interstitial indium near the interface between amorphous Al$_{2}$O$_{3}$ and the underlying amorphous InGaZn$_{4}$O$_{7}$, 4.6 Å into the amorphous Al2O3 from interface 1, bonded to 5 O at charge +3, bonded to 1 Al + 3 O at charge +1 by r²SCAN (remark: one site in one model; one charge is only metastable; not converged with the cell's size; the same calculation in HSE06 missed its lab check) -> ε(+2/+1) − E$_{VBM}$, a-InGaZn$_{4}$O$_{7}$ 1.33 eV